{"formula": "aluminum monosulfide", "sg": "C2/m, monoclinic", "xc": "r2SCAN+rVV10", "formation energy [eV per atom]": -0.95}
{"formula": "CoIr4", "sg": "I4/m, tetragonal", "case": "(110) face, top layer Co, then Ir and, on the other side, top layer Ir, then Ir and Ir", "xc": "r2SCAN", "average surface energy [J m-2]": 3.06, "tensile surface stress averaged over both faces and all in-plane directions [N/m]": 1.9}
{"formula": "γ-brass Cu9In4", "case": "dilute solid solution of iron", "xc": "r2SCAN", "remark": "it replaces Cu", "ΔH_soln (at solute saturation) [eV]": 0.75, "volume difference relative to the pure host [Å³ per solute atom]": 2.0, "μ_solute [Bohr magnetons]": 3.0}
{"formula": "beta-SbO2", "sg": "C2/c", "case": "S on O's site, site 8f at 0.19 0.45 0.68", "xc": "r2SCAN with HSE06 band edges", "number of unpaired electrons per defect of charge +4": 0.00, "number of unpaired electrons per defect of charge +3": 1, "number of unpaired electrons per defect of charge +2": 2, "number of unpaired electrons per defect of charge +1": 1, "number of unpaired electrons per defect of charge 0": 0.00, "number of unpaired electrons per defect of charge -2": 0.00}
{"formula": "KAlTe2", "sg": "I4/mcm", "case": "(100) surface, ending in Te over KAl", "xc": "r2SCAN+rVV10", "mean of the two principal surface stresses (tension positive) [N/m]": 0.3}
{"formula": "AgZn2GaSe4", "sg": "I-42m, tetragonal", "case": "Ag vacancy (Vac_Ag) diffusion, ion charge: 1, path: the easiest", "xc": "HSE06 on a learned potential's paths", "migration energy barrier [eV]": 1.50}
{"formula": "Y3Au3Bi4", "sg": "I-43d, cubic", "case": "Y_Au center, in the growth that favours it most", "xc": "r2SCAN+rVV10 with HSE06 band edges", "formation energy (EF = Eg/2) [eV]": 4.25}
{"formula": "Pd2PbBi", "sg": "Cm", "case": "(110) surface, ending in Bi over Pd and, on the other side, ending in Pd over Pb", "xc": "r2SCAN", "average surface energy [J m-2]": 0.61, "tensile surface stress averaged over both faces and all in-plane directions [N/m]": 1.5}
{"formula": "wurtzite aluminum nitride", "sg": "P63mc, hexagonal", "case": "Si_Al-B_Al complex", "xc": "HSE06", "double donor level (2+/+) above Ev [eV]": 0.16, "double donor level (2+/+) below Ec [eV]": 5.44, "donor level (+/0) above Ev [eV]": 4.96, "donor ionization energy (+/0) [eV]": 0.64, "acceptor ionization energy (0/-) [eV]": 5.15, "acceptor level (0/-) below Ec [eV]": 0.45}
{"formula": "YbCd2Sb2", "sg": "P-3m1, trigonal", "case": "(0001) face, top layer Cd, then Sb", "xc": "r2SCAN+rVV10", "mean of the two principal surface stresses (tension positive) [N/m]": -0.3}
{"formula": "MgMoO4·H2O", "sg": "P-1", "case": "Li on Mg's site", "xc": "r2SCAN with HSE06 band edges", "300 K emission peak width (FWHM) for capture of a CBM electron by the 0 charge state [eV]": 1.16}
{"formula": "Al2IrO6", "sg": "P42/mnm, tetragonal", "case": "(001) face, top layer AlO2, then IrO2", "xc": "r2SCAN", "work function [eV]": 5.57}
{"formula": "LaSF", "sg": "P4/nmm", "case": "(111) surface, ending in La over S, from the bulk band edges", "xc": "r2SCAN", "ionization potential [eV]": 4.62}
{"formula": "GeAsSe", "sg": "Pnna", "case": "neutral As vacancy, As-rich", "xc": "r2SCAN+rVV10", "E_f [eV]": 2.17}
{"formula": "yavapaiite-type BaGe(PO4)2", "sg": "C2/m", "case": "Cl on O's site, site 4i at 0.32 0 0.88", "xc": "r2SCAN with HSE06 band edges", "transition level (+/-) above Ev [eV]": 4.28, "transition level (+/-) below Ec [eV]": 2.26}
{"formula": "Ca2Ir5B4", "sg": "Fmmm, orthorhombic", "case": "(010) face, top layer Ca2Ir, then 2 B", "xc": "r2SCAN", "work function [eV]": 3.90}
{"formula": "C7H14Ag2N4S2", "sg": "P-1, triclinic", "xc": "r2SCAN+rVV10", "volume [Å3/atom]": 10.4}
{"formula": "cubic Laves phase ScCo2", "case": "(110) face, top layer ScCo, then Co", "xc": "r2SCAN", "work function [eV]": 3.36}
{"formula": "zinc-blende ZnTe", "case": "diffusion of interstitial Al, 3+ charge state", "xc": "r2SCAN", "remark": "In r2SCAN a form with the displaced host atom further from the guest, or the host further rearranged, lies up to 0.5 eV below the lowest compact form; this method missed its lab check", "migration barrier in all three dimensions [eV]": 0.91}
{"formula": "β-silicon nitride", "case": "diffusion of interstitial Ca, 2+ charge state", "xc": "r2SCAN", "remark": "this method missed its lab check", "migration barrier along [0 0 1] [eV]": 0.16}
{"formula": "BaPtSb", "sg": "P-6m2, hexagonal", "case": "Vac_Ba^{0} center, Ba-rich", "xc": "r2SCAN+rVV10", "E_f [eV]": 4.72}
{"formula": "Ag2CdSiS4", "sg": "Pmn21", "case": "Cd vacancy", "xc": "HSE06", "remark": "further charges may be stable", "transition level (2+/0) above Ev [eV]": 0.00, "transition level (2+/0) below Ec [eV]": 2.20, "acceptor ionization energy (0/-) [eV]": 0.55, "acceptor level (0/-) below Ec [eV]": 1.65, "double acceptor level (-/2-) above Ev [eV]": 0.61, "double acceptor level (-/2-) below Ec [eV]": 1.59}
{"formula": "ilmenite-type CuVO3", "sg": "R-3", "xc": "r2SCAN with HSE06 band edges", "p-type pinning energy E_pin(p) − E_VBM [eV]": 0.40, "depth of the n-type pinning level below EC [eV]": 0.26}
{"formula": "Zn2Fe3RhO8", "sg": "R-3m, rhombohedral", "case": "(01-12) face, top layer half a plane of Zn, then Fe2O4, from the bulk band edges", "xc": "HSE06", "electron affinity χ [eV]": 3.63}
{"formula": "LaBiOS2", "sg": "P4/nmm, tetragonal", "xc": "r2SCAN+rVV10", "formation energy [eV per atom]": -1.98}
{"formula": "BaV8O21", "sg": "P-1, triclinic", "case": "K_Ba center, in the growth that favours it most", "xc": "r2SCAN with HSE06 band edges", "formation energy (EF = Eg/2) [eV]": 1.53}
{"formula": "YSnF7", "sg": "P21/c", "case": "(100) surface, ending in F over F, from the bulk band edges", "xc": "r2SCAN", "ionization potential [eV]": 11.08}
{"formula": "PbFCl-type NdSF", "case": "Vac_Nd center", "xc": "r2SCAN with HSE06 band edges", "remark": "further charges may be stable", "number of unpaired spins in the +3 charge state (4f electrons not counted)": 0.00, "number of unpaired spins in the +1 charge state (4f electrons not counted)": 0.00, "number of unpaired spins in the -1 charge state (4f electrons not counted)": 0.00, "number of unpaired spins in the -2 charge state (4f electrons not counted)": 1, "number of unpaired spins in the -3 charge state (4f electrons not counted)": 0.00}
{"formula": "SnSbSe3", "sg": "P21/m, monoclinic", "case": "(101) face, top layer Sb, then Se", "xc": "r2SCAN+rVV10", "mean of the two principal surface stresses (tension positive) [N/m]": 0.5}
{"formula": "Al4SiO8", "sg": "C2/m, monoclinic", "case": "Si_i center", "xc": "HSE06", "double acceptor level (-/2-) above Ev [eV]": 6.45, "double acceptor level (-/2-) below Ec [eV]": 0.18}
{"formula": "Fe7Pt", "sg": "Im-3m, cubic", "case": "(211) face, top layer Fe3Pt, then 4 Fe and, on the other side, top layer 4 Fe, then Fe3Pt", "xc": "r2SCAN", "average surface energy [J m-2]": 2.50, "tensile surface stress averaged over both faces and all in-plane directions [N/m]": 1.9}
{"formula": "swedenborgite (NaBe4SbO7)", "case": "(0001) face, top layer Be, then NaO3, from the bulk band edges", "xc": "HSE06", "ionization potential [eV]": 6.70}